Calculated properties

a-In-Ga-O (cation ratio In:Ga = 1:5), Ga atom (bonded to 5 O; 2.95 Å from the defect) at an O vacancy holding two H (charge +2; as one H on metal and a hydroxyl; the missing O was bonded to 1 In and 2 Ga; nearest metals Ga at 1.8 Å, Ga at 1.9 Å, In at 2.5 Å, Ga at 3.2 Å and Ga at 3.6 Å)
functional: r2SCAN
remark: not checked against measurements; a learned potential made the glass; without the cell's charged background, about 0.2 eV higher per unit of positive charge; with the core hole its sign may differ
initial-state Ga 1s binding-energy shift (relative to its element's mean in the defect-free film): -0.26 eV
initial-state Ga 1s binding-energy shift (relative to the same atom without the defect): 0.22 eV